First-principles data

Within r2SCAN+SOC, AgLaMgSi2 (I-4m2, #119) is found to have a volume per atom of 20.4 Å^3/atom.

Mo2V2S5Se3 (Pm) was studied in HISS, where its electronic density of states near the Fermi level (within about 0.4 eV) equals 0.298 states/eV per atom.

A neutral oxygen vacancy (VO) (next to 1 In and 2 Ta) in TaInO4 (I41md, #109) (24-atom cell) was studied in MVS, where its median of the energy distribution of optical transitions equals 7.200 eV.

A neutral P-on-Cd antisite in Li4CdP2 (R-3m) (28-atom cell) was studied in SCAN, where its total magnetic moment per cell equals 1 Bohr magnetons and its highest spin moment of any atom equals 0.171 Bohr magnetons.

Within LDA, a 2D form of PbGe2Br6 (C2/m, #12) (3 layers) is found to have an electron band mass of 0.28 m_e.

Within MACE-MPA-0 (machine-learned potential), Hg2SiGeO6 (R-3, #148) is found to have an incompressibility of 179 GPa.

Sulfur on the phosphorus site (SP) (site 1 of 2) in Fe4ULiP4 (Cmmm, #65) (8.33% S) was studied in r²SCAN, where its length of lattice vector a equals 5.326 angstrom, its b lattice parameter equals 9.131 angstrom, its c-axis length equals 5.315 angstrom, its average distance from the dopant site to its 5 nearest neighbors equals 2.221 angstrom and its change in average atomic volume equals 0.128 %.

Within HSE12s, a neutral tin vacancy (VSn) in Sn2MnHf6 (P-62m, #189) (27-atom cell) is found to have an electronic density of states near the Fermi level (within about 0.4 eV) of 0.764 states/eV per atom.

Within r2SCAN+D3(BJ), H4Hg2N2BrCl (Pmm2, #25) is found to have a ΔEf of -0.42 eV/atom.

PbMgSe2(11-20) surface (R3m, #160) (10.0 Å film) was studied in HSE06, where its calculated minimum direct band gap equals 2.497 eV.

Within r2SCAN+D3(BJ)-ATM, the (110) surface of Ga2NP (Pmc21) (6.1 Å film) is found to have a surface formation energy of 0.90 J/m2.

A neutral aluminum vacancy (VAl) in Al2Si2O7 (P21/c, #14) (44-atom cell) was studied in r2SCAN+D4, where its total magnetic moment per cell equals 3 Bohr magnetons and its highest spin moment of any atom equals 0.663 Bohr magnetons.

Within r2SCAN+D3(BJ), ZrYP2 (R-3m, #166) is found to have a ΔEf of -1.75 eV/atom.

CdReMn2Ge2 (Cccm, #66) was studied in PBEsol, where its enthalpy of mixing ΔH_mix from the P6/mmm end members Mn3CdGe2 and Re3CdGe2 equals 8.668 meV/atom, its VRH Poisson's ratio equals 0.276, its polycrystalline longitudinal sound velocity equals 4.853 km s⁻¹, its polycrystalline transverse sound velocity equals 2.701 km s⁻¹ and its θD from the mean sound velocity equals 352.8 K.

Within PBEsol, a neutral zinc vacancy (VZn) (site 2 of 3) in Zn6CdPbSe8 (P-42m, #111) (32-atom cell, from the pure elements) is found to have a defect formation enthalpy ΔHf of 1.50 eV.

A neutral sulfur vacancy (VS) (site 2 of 4) in Bi5S7 (C2/m, #12) (36-atom cell) was studied in PBEsol, where its electronic density of states near the Fermi level (within about 0.4 eV) equals 0.155 states/eV per atom.

The neutral platinum self-interstitial (Pt_{i}) in PtZr4Si (P4/mcc, #124) (24-atom cell, from the pure elements) was studied in r²SCAN, where its defect formation enthalpy ΔHf equals 1.55 eV.

Within r²SCAN, HfK2HF5 (Amm2, #38) is found to have an electron band mass of 1.53 m_e.

Within PET-MAD-S 1.6 (machine-learned potential), NbZr4N4(100) surface (I4/m, #87) (7.1 Å film) is found to have a surface formation energy of 2.34 J/m2.

Within rev-vdW-DF2, a neutral Ta vacancy (site 2 of 2) in PtSnTa2Se8 (P3m1) (36-atom cell, from the pure elements) is found to have a defect formation enthalpy ΔHf of 2.74 eV.

Within r2SCAN+D3(BJ), a neutral Se vacancy (site 2 of 6) in HfZr3Se6Te2 (P3m1) (36-atom cell) is found to have an average nearest-neighbor outward relaxation at the defect site of 0.329 angstrom and a greatest distance moved by any host atom of 0.340 angstrom.

A neutral H interstitial in Ni (R-3m) (27-atom cell, from the pure elements) was studied in PET-OMat-S (machine-learned potential), where its defect formation enthalpy ΔHf equals 0.04 eV.

A neutral Pt vacancy in Sc3RuPt2 (P4/mmm) (24-atom cell) was studied in LDA, where its electronic density of states near the Fermi level (within about 0.4 eV) equals 0.522 states/eV per atom.

Within SOGGA, AlReMn (I4mm, #107) is found to have an electronic density of states near the Fermi level (within about 0.4 eV) of 0.569 states/eV per atom and an enthalpy of mixing ΔH_mix from the I4/mmm end members Mn2Al and Re2Al of 4.641 meV/atom.